Sc3Rh2 (P-3m1, no. 164), (0001)-oriented surface, d_slab = 16.6 Å | r2SCAN | average DOS within approximately ±0.2 eV of the Fermi level 0.738 states/eV per atom
Mg2Ir3Zn3 (Amm2, no. 38), (010)-oriented surface, d_slab = 11.8 Å | HSE06 | average DOS within approximately ±0.2 eV of the Fermi level 0.278 states/eV per atom
AgSn2Sb (R-3m, no. 166), (11-20)-oriented surface, d_slab = 6.3 Å | PBEsol (remark: doubtful) | average DOS within approximately ±0.2 eV of the Fermi level 0.553 states/eV per atom
VPt (P4/mmm), (110) surface, 17.0 Å film | r2SCAN | average DOS within approximately ±0.2 eV of the Fermi level 0.843 states/eV per atom
SrCa2Zn3 (P4/mmm), (110) surface, 10.4 Å film | r2SCAN+rVV10 | average DOS within approximately ±0.2 eV of the Fermi level 0.845 states/eV per atom
HfCoAl (P-62m, no. 189) | BLYP | average DOS within approximately ±0.2 eV of the Fermi level 0.711 states/eV per atom
Au3Sn2Sb (C2/c, no. 15), (100)-oriented surface, d_slab = 10.2 Å | HSE06 | average DOS within approximately ±0.2 eV of the Fermi level 0.266 states/eV per atom
NbW, thin film exposing the (111) face, approximately 7 Å thick, with Mo on the outermost Nb sites | HLE17 | average DOS within approximately ±0.2 eV of the Fermi level 1.012 states/eV per atom
Ni3AgSn2Sb (Cm, no. 8), (010)-oriented surface, d_slab = 8.2 Å | r2SCAN | average DOS within approximately ±0.2 eV of the Fermi level 0.652 states/eV per atom
NiCd3 (Pm-3m, no. 221) | r2SCAN | average DOS within approximately ±0.2 eV of the Fermi level 0.411 states/eV per atom | mean Fermi velocity ⟨vF⟩ 8.741 10⁵ m/s
Mn4Co3Ni (P4/mmm, no. 123), (110)-oriented surface, d_slab = 10.0 Å | r2SCAN+rVV10 | average DOS within approximately ±0.2 eV of the Fermi level 0.608 states/eV per atom | electron spin polarization in an energy window around EF 39.76 % | largest local spin magnetic moment μ_spin 3.829 μ_B
Ti2MnTe6 (C2/m), sheet, 2 layers | HSE06 | average DOS within approximately ±0.2 eV of the Fermi level 0.237 states/eV per atom | electron spin polarization in an energy window around EF 57.04 % | largest local spin magnetic moment μ_spin 3.993 μ_B